- scission of CH<sub>3</sub>CH<sub>2</sub>CH<sub>2</sub>* into CH<sub>3</sub>CH<sub>2</sub>CH* and H* on the (011) face of PtSi terminated by Si (axes b < a < c): r²SCAN+rVV10//rev-vdW-DF2 (remark: not checked against measurements) reaction energy (each species adsorbed separately) 0.70 eV